DFT results

* bilayer of ZrSSe (Se-Zr-S from the bottom) on GaSe midway between AbbA BcA and AbbA CaB stacking, atomic planes listed from the bottom, A/B/C for anions, layers strained to share one in-plane unit cell: r²SCAN+rVV10 (remark: not checked against measurements) relative energy (AbbA BcA stacking taken as zero) 19.48 meV per unit cell, spacing of the atomic planes bounding the van der Waals gap 3.328 angstrom, out-of-plane potential difference (top minus bottom, in vacuum) 2.2 mV